Calculated properties

Q: What does optB88-vdW//rev-vdW-DF2 give for Ru(0001) with adsorbed BHOC(CF3)(CHC(CF3)(O)) (remark: the same calculation in rev-vdW-DF2 missed its lab check; some starts fell apart, so it may be short-lived)?
A: The formation energy (against BH3(g), H2O(g), CH4(g), HF(g) and H2(g)) is 5.25 eV.